{"compound": "orthorhombic strontium thiogallate", "space_group": "Cccm", "method": "DFT (r2SCAN)", "enthalpy of formation [eV per atom]": -1.36}